According to ωB97M-V//ωB97X-D3(BJ), the gas-phase dissociation Re(NMe2)⁺ → Re + NMe2⁺ (remark: not checked against measurements; a ground state's spin is unsure; the ion is taken intact, though it has a lower isomer) has a D(0 K) of 4.04 eV.